First-principles data

With DFT-PBEsol, we obtain for a (100) film of FeIr2Pt (thickness ~8 Å, Co replacing the outermost Fe atoms) an avg. NN distance rNN of 2.569 angstrom, a thickness t measured between outermost atomic centres of 5.713 angstrom and a substituent–host nearest-neighbor distance in the film of 2.559 angstrom.
Calculations on MoGe2(0001) (space group P6_222) (film 13.5 angstroms in thickness) with DFT-r2SCAN yield an avg. NN distance rNN of 2.552 angstrom, a z_max − z_min of the slab's atomic positions of 11.52 angstrom and a shortest interatomic distance of 2.471 angstrom.
With DFT-r2SCAN, we obtain for W3Mo2(010) (space group Fmmm) (film 8.9 angstroms in thickness) an avg. NN distance rNN of 2.677 angstrom, a z_max − z_min of the slab's atomic positions of 6.585 angstrom and a shortest interatomic distance of 2.675 angstrom.
Calculations on Sc3CAs(100) (space group Cmcm) (film 3.5 angstroms in thickness) with DFT-r2SCAN yield an avg. NN distance rNN of 2.205 angstrom, a z_max − z_min of the slab's atomic positions of 2.391 angstrom and a shortest interatomic distance of 2.026 angstrom.